Calculated properties

Q: What does r2SCAN+rVV10 give for the reaction O-V(NEtMe)3* → O-V(NEtMe)(NMeCHMe)* + HNEtMe (hydrogen transfer between ligands; following O-H* + V(NEtMe)4 → O-V(NEtMe)3* + HNEtMe; the grafted V is bonded to one O of the surface) on α-cristobalite SiO2(101) with 4.9 single silanols per nm² (1.63 nm² cell) (remark: not checked against measurements)?
A: The activation energy Ea is 1.69 eV, the reverse activation energy from the adsorbed products is 0.86 eV and the ΔE‡_overall, largest rise from any state to a subsequent one, desorption step included is 1.76 eV.

Task: estimate the RPBE//rev-vdW-DF2 result for SiH₄ adsorbed on Ru/Si-terminated CsCl-type RuSi(110) precovered with 12.3 F per nm² (supercell area of 0.97 nm²) (remark: the same calculation in rev-vdW-DF2 missed its lab check on clean surfaces; the surface itself rearranges; the layer rearranges into a lower form than its reference; an adsorbed state may be short-lived; only a state on top of the layer, and a chemisorbed one may have been missed; it may split as it lands; the layer has a lower arrangement that the search missed; may include a further rebuilding of the surface).
Answer: adsorption energy (negative values indicate binding) 0.16 eV